One Ar atom in amorphous SiO2 with one OH group to six Si (modelled as Si36O75H6) (at one cell's bottleneck, in a ring of 12 Si and 12 O atoms, centred 2.28 Å from the nearest atom of the undisturbed glass, closest contact Ar to O 2.77 Å, at the transition state) was studied in r2SCAN+rVV10 (remark: the glass is a bond-switching model), where its argon partial charge from Bader analysis equals -0.01 e, its largest shift in position of a host atom equals 0.94 angstrom and its glass strain energy equals 0.31 eV.
One Ar atom in Si44N62H26 model of a-SiN:H with 20% hydrogen content (saddle-point configuration at the bottleneck of a single glass model, ring made of 6 Si and 6 N, centered 1.03 Å from the nearest atom of the undeformed glass, closest gas–glass pair Ar–H at 2.16 Å) was studied in r2SCAN+rVV10 (remark: the glass is a bond-switching model), where its argon partial charge from Bader analysis equals -0.05 e, its largest shift in position of a host atom equals 1.53 angstrom and its glass strain energy equals 1.78 eV.
Within r2SCAN+rVV10, one Ar atom in P2O5-SiO2 glass with an atomic ratio Si:P of 8:1 (model composition Si32P4O74) (most favorable site in one cell, center to nearest glass atom 2.88 Å before insertion, shortest contact after insertion 2.95 Å for Ar–O, no thermal motion) (remark: the glass is a bond-switching model) is found to have an argon partial charge from Bader analysis of 0.00 e, a largest shift in position of a host atom of 0.15 angstrom and a glass strain energy of 0.04 eV.
One Ar atom in a-Si:H with 10 at.% H (H12Si108 model) (most favorable site in one cell, center to nearest glass atom 2.83 Å before insertion, shortest contact after insertion 2.98 Å for Ar–Si, no thermal motion) was studied in r2SCAN+rVV10 (remark: a learned potential made the glass), where its argon partial charge from Bader analysis equals -0.08 e, its largest shift in position of a host atom equals 0.15 angstrom and its glass strain energy equals 0.12 eV.